Calculated properties

Task: estimate the r2SCAN+rVV10 result for beta-Ag3VO4.
Answer: magnetic moment 0.0 μB per atom

Q: What does r2SCAN meta-GGA give for K2W4O13 (space group P6, No. 168)?
A: The magnetic moment is 0.0 μB per atom.

Q: What does DFT (PBE) give for LiSnCl3 (space group R-3, No. 148)?
A: The magnetic moment is 0.0 μB per atom.

Q: What does r2SCAN meta-GGA give for AgTeS (space group Pmn21, No. 31)?
A: The magnetic moment is 0.0 μB per atom.